Simulation summary

the reaction CH3CH(CH3)OH* → CH3CH(CH3)O* + H* on Ru(0001) precovered with 2.9 PF3 per nm², 1.02 nm² cell; harmonic transition-state theory on RPBE//rev-vdW-DF2 (remark: may be too fast, as any rise to the separated fragments isn't counted); decadic logarithm of the forward rate coefficient in s⁻¹ at 200 °C: 4.5; decadic logarithm of the forward rate coefficient in s⁻¹ at 300 °C: 5.9; decadic logarithm of the forward rate coefficient in s⁻¹ at 400 °C: 6.9